Sc2ZrP3 (space group Pnma)
functional: r²SCAN
mean imaginary part of the interband dielectric function from 800 to 2500 nm: 9.7

YNb6Sn6 (space group Immm, #71)
functional: r²SCAN
mean imaginary part of the interband dielectric function from 800 to 2500 nm: 42

TiNi9Si2 (space group P4/mmm)
functional: r²SCAN
mean imaginary part of the interband dielectric function from 800 to 2500 nm: 52

DyNiSi2 (space group Cmcm, #63)
functional: r²SCAN
mean imaginary part of the interband dielectric function from 800 to 2500 nm: 20